First-principles data

According to LDA, Ge2Si3C3Sn2 (P3m1) (remark: doubtful: it includes the strain energy of another functional's geometry) has a formation energy from the elements of 0.53 eV per atom.
At the PBE level, WNbCN (Pm) (remark: doubtful: it includes the strain energy of another functional's geometry) shows a formation energy from the elements of -0.34 eV per atom.